{"formula": "[MoO3(C6H4O2)]²⁻ dissolved in water", "case": "distorted trigonal bipyramidal, singlet, ligand bound by 2 phenolic O; ligand, in any protonation state: catecholate", "xc": "ωB97M-V/SMD//B3LYP-D4 with no outer waters", "lowest Wiberg bond order from Mo to the ligand's phenolic O": 0.38, "highest Wiberg bond order from Mo to the ligand's phenolic O": 0.48, "Mo–oxo Wiberg bond index": 1.45}